DFT results

Calculations on BaSr₂Hf₂O₇ (space group I4/mmm) with r2SCANh yield a magnetic moment of 0.00 Bohr magnetons per atom.
Calculations on Mn₅O₈ (space group R3̄m) with r2SCAN+U yield a magnetic moment of 0.69 Bohr magnetons per atom.
Calculations on TiCoOsGa (space group F4̄3m) with r2SCAN meta-GGA yield a magnetic moment of 0.00 Bohr magnetons per atom.
Calculations on Sr₄MnFeN₄ (space group Cm) with r2SCAN meta-GGA yield a magnetic moment of 0.00 Bohr magnetons per atom.
Calculations on SrCaPb (space group Pnma) with r2SCAN+rVV10 yield a magnetic moment of 0.00 Bohr magnetons per atom.
With r2SCAN meta-GGA, we obtain for Ta₂Cr₃Si (space group P6₃/mmc) a magnetic moment of 0.00 Bohr magnetons per atom.
With r2SCAN+rVV10, we obtain for KZr₃Te₆ (space group R3̄) a magnetic moment of 0.00 Bohr magnetons per atom.
Calculations on La₂CuBr (space group R3̄m) with r2SCAN meta-GGA yield a magnetic moment of 0.12 Bohr magnetons per atom.